DFT results

Calculations on V3Mo (Cmcm) with MACE-MPA-0 (machine-learned potential) yield a formation enthalpy of -0.1 eV/atom.

With LDA, we obtain for cubic CeAu2Al (Fm-3m, cubic) (remark: doubtful: it includes the strain energy of another functional's geometry) a formation enthalpy of -0.6 eV/atom.

With SevenNet-0 (machine-learned potential), we obtain for C$_5$Nb$_2$Si$_2$Ti (P3m1) a formation enthalpy of -0.1 eV/atom.

Calculations on Cu$_2$In$_3$ intermetallic (P$\bar{3}$m1) with SCAN (remark: doubtful: it includes the strain energy of another functional's geometry) yield a formation enthalpy of 0.0 eV/atom.

Calculations on LaAuPb intermetallic (P6$_3$mc) with optPBE-vdW yield a formation enthalpy of -0.7 eV/atom.

With optPBE-vdW, we obtain for Ge$_2$Nb$_2$O$_7$ (C2/m) a formation enthalpy of -2.3 eV/atom.

With r2SCAN+SOC, we obtain for the tantalum titanium vanadium nitride Ta$_2$TiV$_2$N$_5$ (P3m1) a formation enthalpy of -1.3 eV/atom.

Calculations on LaPd$_2$In intermetallic (R$\bar{3}$m) with TM yield a formation enthalpy of -0.7 eV/atom.

With r2SCAN+D3(BJ), we obtain for AgCuIn2Te4 (I-42m) a formation enthalpy of -0.3 eV/atom.

With r2SCAN+rVV10, we obtain for S$_2$Se$_2$TeZn$_5$ (R3m) a formation enthalpy of -0.8 eV/atom.

Calculations on ordered Hf$_{0.5}$Zr$_{1.5}$Pd (P4mm) with HSE06 yield a formation enthalpy of -0.6 eV/atom.

Calculations on CaRe$_2$O$_8$ (calcium perrhenate) (P$\bar{3}$m1) with rVV10 yield a formation enthalpy of -2.2 eV/atom.